Computed values

formula  space group  case  method  remark  result
Rh  Fm-3m  cleavage through a sheet of interstitial O in the (111) plane, 4.0 O per nm² or 1 per 4 primitive cells of the plane, neutral cell, cut between atomic planes 2.19 Å apart, with O on the relaxed surface after cleaving  r2SCAN meta-GGA  r2SCAN probably overstates the clean faces' magnetism  net Bader charge of oxygen -0.79 e; d_min(O-Rh) 1.986 angstrom; height h_O above the highest host surface atom 1.19 angstrom
Mo(110)-(2×1)-O surface, 0.5 ML O in threefold hollows  -  band of the in-plane vibration of H bonded to three Mo (mixed with the up-and-down vibration of H bonded to three Mo; the higher in wavenumber of 2 such; one mode per cell) at the reacting site after the step NH3 → NH2* + H* (NH3 dissociates at a bond to H), simulation cell of 1.1 nm²  r²SCAN+rVV10  the product may have lower forms  weight of the assigned motion in the band 62 %
low-cristobalite SiO₂(101) with 4.9 single silanol groups per square nanometre  -  reaction O-SiMe3* + Zr(NMe2)4 → O-Zr(NMe2)3* + SiMe3(NMe2) (inhibitor's displacement; following O-H* + SiMe3(NMe2) → O-SiMe3* + HNMe2; the grafted Si is bonded to one O of the surface), surface supercell of 1.63 nm²  rev-vdW-DF2//r²SCAN+rVV10  not checked against measurements; a barrierless path may exist; the saddle may be that of another motion  Ea (relative to the adsorbed state) 1.95 eV; relative energy of the transition state (zero = separated reactants) 1.06 eV
β-Si₃N₄(0001) with 6.0 NH₂/nm² and 6.0 NH/nm²  -  band of the symmetric C-H stretch of CH3 bonded to C (one mode per cell) at the reacting site after the step N-Hf(NH2)(NEtMe)2* + NH3 → N-Hf(NH2)2(NEtMe)* + HNEtMe (earlier: Hf(NEtMe)4 binds at N-H and loses NEtMe as HNEtMe, then NH3 replaces the grafted group's NEtMe with NH2, releasing HNEtMe), simulation cell of 1.5 nm²  rev-vdW-DF2  such values missed their lab check in r2SCAN+rVV10; the product may have lower forms  harmonic normal-mode frequency 2933 cm^-1
amorphous In-Zn-O with In:Zn = 1:3  -  Zn atom (bonded to 4 O; 3.23 Å from the defect) at interstitial H (charge +1; as a hydroxyl; nearest metals Zn at 2.3 Å, Zn at 2.4 Å, In at 2.7 Å, Zn at 2.9 Å and Zn at 3.2 Å)  HSE06 on r²SCAN geometries  such values missed their lab check; a learned potential made the glass; includes a lasting rearrangement of the glass  nuclear quadrupole coupling constant C_Q of ⁶⁷Zn -15.8 MHz
HfZrO₄  Pc, No. 7  defect pair of Hf-site Sr and Hf-site Ti, polar orthorhombic phase, Hf and Zr in alternate (001) planes, charge -1, spin 1/2, about C1 symmetry, nucleus: Zr with 7 O at 2.02 to 2.30 Å, 3.97 Å from the atom with the most spin  PBEsol on HSE06 geometries  this charge is never the stable one; the isotropic part is numerically unsure by about 3 MHz; the isotropic part lacks core polarization  isotropic component of the ⁹¹Zr hyperfine tensor -14.6 MHz
Al₈SbAs₇  F4̄3m, No. 216  Al-site Ti, ordered alloy, 16e site, CN = 4 (As), mean bond 2.48 Å  r2SCAN meta-GGA  the spin is unsure  no. of unpaired electrons for defect charge +1 0.0; no. of unpaired electrons for defect charge 0 1; no. of unpaired electrons for defect charge -1 2; Ti site-projected magnetic moment inside the PAW augmentation sphere, defect charge 0 0.91 μ_B; Ti site-projected magnetic moment inside the PAW augmentation sphere, defect charge -1 1.50 μ_B
MgZnO2  Pmc21  Li on Zn's site, an ordered alloy, with the pure elements as reservoirs  rev-vdW-DF2 with HSE06 band edges  not checked against measurements  midgap formation energy 0.44 eV; equilibrium charge state for a mid-gap Fermi level -1 e
SiH₃SiH₂SiH₂ on the Si-terminated CoSi₂(111) surface with a precoverage of 3.4 EtCp per nm²  -  A = 1.49 nm²  r²SCAN+rVV10//rev-vdW-DF2  the same calculation in rev-vdW-DF2 missed its lab check on clean surfaces; the layer has a lower arrangement that the search missed  formation energy relative to SiH₄(g) and H₂(g) -0.07 eV
gaseous Zn(allyl)2  -  name: bis(allyl)zinc  binary-encounter-Bethe (BEB) theory on G0W0 levels//ωB97X-D3(BJ)  not checked against measurements  electron energy at which the ionization cross section peaks 74 eV
rhombohedral MoS₂  -  Mo-site Ir  r²SCAN+rVV10  this charge state isn't settled  nearest-neighbor Ir-S distance (charge state -1) 2.29 angstrom; off-centre displacement of the Ir atom at charge -1 0.58 angstrom
bare monoclinic HfO2(-111)  -  surface O atom (bonded to H and 2 Hf; 0.1 Å above the adsorbate-free surface's top heavy atom) beside reacted tBuOH (split into C4H9O (on Hf) and H (on O)), coverage 0.76 per nm²  r²SCAN+rVV10  other products may be lower  bonded O–H distance 0.96 angstrom; shortest O-Hf bond distance 2.16 angstrom; largest bond length d(O–Hf) 2.20 angstrom
reaction NiCp(NO)* + H* → Ni(NO)* + CpH* on Al-terminated NiAl(100)  -  -  harmonic transition-state theory on optB88-vdW//rev-vdW-DF2  the same calculation in rev-vdW-DF2 missed its lab check on barriers; only an estimate, as no saddle converged  base-10 logarithm of the per-site reverse rate constant in s⁻¹ at 300 °C and unit coverages -5.4
a-Al₂O₃/a-In₃GaZn₂O₈ stack  -  Al atom (bonded to 3 O at 1.74 to 1.80 Å and 1 N at 1.80 Å; bonded to the added N; 0.4 Å into the amorphous Al2O3 from the interface) at an O vacancy with added N (charge -1; 0.1 Å into the amorphous In3GaZn2O8 from the interface) in a stack  r²SCAN ΔSCF on HSE06 geometries  atoms' shifts narrowly missed their lab check; one small model of the interface; the frozen core made Al's shifts 12% off in test molecules  Al 2p chemical shift relative to the same atom in the absence of the defect -0.71 eV
complex of Ta(CH₃)F₄ with In(CH₃)₂F formed when TaF₅ and In(CH₃)₃ exchange ligands in the gas phase  -  total electron spin 0  PBE0-D3(BJ)//ωB97X-D3(BJ)  not checked against measurements  enthalpy at 298 K with respect to the infinitely separated reactants -98.8 kJ mol⁻¹
a bilayer of HfSSe (Se-Hf-S from the bottom) on HfSe2 in AbC BaC stacking  -  sites lettered from the bottom, anions in capitals, strained to a common lattice  HSE06-D3(BJ) on r²SCAN+rVV10 geometries  not checked against measurements; sensitive to the layer spacing, which this method didn't relax  relative stacking energy (AbC AcB set to zero) 2.15 meV per unit cell
the aqueous equilibrium [Ce(H2O)8]³⁺ + C6H8N3O2⁻ ⇌ [Ce(C6H8N3O2)(H2O)7]²⁺ + H2O  -  ligand, in any protonation state: L-histidinate  r²SCAN-D4/SMD//B3LYP-D4 with 12 explicit outer waters  the same calculation in ωB97M-V/SMD missed its lab check; the method's mean absolute error on like measurements is 2.9 log units; Ce's f orbital was held fixed, which can move it by several kJ/mol  log K for binding at 25 °C 4.5
monoclinic ZrO2  P21/c  C on O's site next to C on O's site, charge 0, on the O site with 4 Zr at 2.15 to 2.27 Å and the O site with 3 Zr at 2.05 to 2.16 Å, atom: Zr with 5 O at 2.03 to 2.45 Å and 2 C at 2.16 to 2.21 Å, 2.2 Å from the defect  PBEsol ΔSCF on r²SCAN geometries  such values missed their lab check, which had only other elements  Zr 3d BE shift vs. pristine crystal -1.35 eV
bimolecular gas-phase abstraction step SiCl₃ + GaF₃ → SiCl₃F + GaF₂  -  -  transition-state theory with Eckart tunneling on CCSD(T)//ωB97X-D3(BJ)  this method's rates of abstraction were about tenfold off measurements; overstated, as the saddle lies below the reactants; its basis overbinds saddles with such heavy atoms, so the barrier is probably too low  log₁₀[k∞(100 °C)/(cm³ molec⁻¹ s⁻¹)] -12.4; log₁₀[k∞(200 °C)/(cm³ molec⁻¹ s⁻¹)] -12.9; log₁₀[k∞(300 °C)/(cm³ molec⁻¹ s⁻¹)] -13.2; log₁₀[k∞(400 °C)/(cm³ molec⁻¹ s⁻¹)] -13.4
β-Ga₂O₃  C2/m, No. 12  defect pair of Ga-site Al and Ga-site Zn, charge 0, spin 1/2, on the Ga site with 4 O at a mean 1.84 Å and the Ga site with 6 O at a mean 2.00 Å, about C1 symmetry, nucleus: Ga with 4 O at 1.83 to 1.86 Å, 3.22 Å from the atom with the most spin  DD-PBE0 on HSE06 geometries  -  e²qQ/h for ⁶⁹Ga 18.6 MHz; site spin magnetisation (Voronoi-cell integration) -0.003 electrons
a-InGaZnO (In:Ga:Zn = 3:2:1)  -  In atom (bonded to 5 O; to 6 O without the defect; 2.58 Å from the defect) at an O vacancy (charge +2; the missing O was bonded to 2 In, 1 Ga and 1 Zn; nearest metals In at 2.5 Å, Zn at 2.5 Å, In at 2.6 Å, Ga at 3.1 Å and Ga at 3.1 Å)  HSE06 on r²SCAN geometries  such values missed their lab check, which had only other elements; a learned potential made the glass  ¹¹⁵In nuclear quadrupole coupling constant (C_Q) 208 MHz
amorphous In-Zn-O with In:Zn = 1:1  -  Zn atom (neighbours O at 1.98, 1.99 and 2.01 Å; H at 1.61 Å; nearest metal Zn at 2.92 Å; 1.61 Å from the defect) at interstitial H (charge -1; as H on metal; nearest metals Zn at 1.6 Å, In at 2.0 Å, In at 2.7 Å, Zn at 2.7 Å and Zn at 2.8 Å)  HSE06 ΔSCF on r²SCAN geometries  not checked against measurements; a learned potential made the glass; usually not the lowest form at this charge; includes a lasting rearrangement of the glass; without the cell's charged background, about 0.2 eV higher per unit of positive charge  Zn 2p core-level binding energy shift relative to the Zn average in the defect-free film 0.30 eV
SiBr₄ adsorbed on the Si-terminated Mo₃Si(110) surface precovered with 11.8 Si atoms/nm²  -  A = 1.35 nm²  optB88-vdW//rev-vdW-DF2  the same calculation in rev-vdW-DF2 missed its lab check on clean surfaces; it binds differently on the clean surface  weakening of adsorption relative to the clean surface (positive if weaker) 0.02 eV
Mo5Si3  I4/mcm  W5Si3-type structure, in tension along [001], other stresses relaxed  r2SCAN meta-GGA  past the first instability in r2SCAN  volumetric strain at a tensile strain of 40% 22.3 %; volumetric strain at a tensile strain of 42.5% 23.7 %; volumetric strain at a tensile strain of 45% 25.1 %
gas-phase reaction SnH₃Cl + H₂ → SnH₄ + HCl  -  -  ωB97M-V//ωB97X-D3(BJ)  -  Eckart transmission coefficient for the highest-energy transition state at 100 °C 2.1; Eckart transmission coefficient for the highest-energy transition state at 200 °C 1.6; Eckart transmission coefficient for the highest-energy transition state at 300 °C 1.3; Eckart transmission coefficient for the highest-energy transition state at 400 °C 1.2
Si(110) slab with H atoms on the remaining surface sites  -  band of the Si-Cl stretch of Cl bonded to Si (one mode per cell) at the reacting site before the step Cl* + H* → HCl(g) (at two bonded surface atoms (Si-Cl and Ge-H)), simulation cell of 1.3 nm²  DFT (PBEsol)  not checked against measurements; rough, from few k-points  IR band intensity per simulation cell (sum over both field directions parallel to the surface) 67 km/mol
hydroxylated (0001) slab of hexagonal La₂O₃ (OH coverage: 10.0 nm⁻²)  -  I atom (bonded to 2 La of the surface; accepting 2 H bonds from O) of reacted SiH2I2 (split into H2ISi (on O) and I (on La)), adsorption density 0.83 nm⁻²  HSE06 ΔSCF on r²SCAN+rVV10 geometries  not checked against measurements; one of several forms of this termination; the surface is metastable, as it has a lower form; other products may be lower; a little less sure, as it converged slowly  ΔBE(I 3d5/2) vs. I bonded to Si in SiH₂I₂(g) -4.11 eV
the reaction AlH(Cp)* → AlH* + (Cp)* on Al/Cu-terminated η2-CuAl(001) (axes b < c < a)  -  -  rev-vdW-DF2  this method puts whole depositions too far uphill  energy change of the surface reaction, each species adsorbed on its own -0.33 eV
Al  Fm3̄m, No. 225  Mo randomly substituted for Al, 12.0 defects per 100 lattice sites  DFT (PBEsol)  -  crystal density 3.73 g/cm³; volumetric strain with respect to the ideal crystal with an equal number of sites (error bar of at least 0.5 percentage points) -3.2 %
TaSi2  P6222  free-standing 0.87 nm thick (0001) film, 4 atomic layers, 300 K, current along [11-20]  PBEsol + non-self-consistent spin-orbit coupling on rescaled r²SCAN geometries  not checked against measurements  ballistic conductance per unit width 6.04 G₀/nm; conductance per unit cross-section in the ballistic limit 0.537 ×10¹⁵ S/m²; (G_bal/A)/(G_bal/A)_bulk 1.44; ratio of electrical conductivity to that of the bulk for a common constant relaxation time 1.17
MgF₂  P4₂/mnm, No. 136  rutile type, shear system (110)[001], other stress components held at zero  r2SCAN meta-GGA  -  volume strain εV under 21% applied shear strain 0.8 %; volume strain εV under 24.5% applied shear strain 1.2 %; volume strain εV under 28% applied shear strain 1.7 %
slab of Pca2_1 Hf₀.₅Zr₀.₅O₂(001) in contact on both sides with the Si face of short-circuited CoSi₂(001) electrodes  -  8 cation planes thick, ordered alloy, fluorite-type CoSi2 strained to fit the film, abrupt single-domain model, polarization counted from cubic fluorite, with 1/2 O removed and 1/2 F added for each outermost cation at its top interface, polarized away from the top interface  r²SCAN+rVV10  not checked against measurements; the electrode is strained by up to 5.1%  electron barrier shift ΔΦe at the upper interface (nonstoichiometric minus stoichiometric) -0.36 eV